When a monovacancy next to a monovacancy in cubic C [Fd-3m, No. 227] (charge -1, spin 1/2, about Cs symmetry, nucleus: C with 4 C at 1.54 to 1.55 Å, 2.46 Å from the atom with the most spin, mean of 4 alike) is calculated with r2SCAN on HSE06 geometries (remark: may be spin-contaminated; in a test radical the isotropic part was over 25% off the all-electron value), the isotropic HFCC for ¹³C is 29.8 MHz and the ¹³C anisotropic hyperfine parameter b (A∥ = a + 2b) is 3.67 MHz.